Calculated properties

Calculations on Pt incorporated on the Si sublattice in GeSi3 in P-4m2 (ordered alloy, 1c site with 4 Si nearest neighbors at an average distance of 2.36 Å) with r²SCAN yield a distance between Pt and its nearest neighbor Si in the -1 charge state of 2.32 Å and an off-centre displacement of the Pt atom at charge -1 of 0.16 Å.

Calculations on Pt incorporated on the Ge sublattice in zinc-blende GeSi in F-43m with HSE yield a distance between Pt and its nearest neighbor Si in the +1 charge state of 2.35 Å, an off-centre displacement of the Pt atom at charge +1 of 0.07 Å, a distance between Pt and its nearest neighbor Si in the 0 charge state of 2.31 Å, an off-centre displacement of the Pt atom at charge 0 of 0.22 Å, a distance between Pt and its nearest neighbor Si in the -1 charge state of 2.30 Å and an off-centre displacement of the Pt atom at charge -1 of 0.19 Å.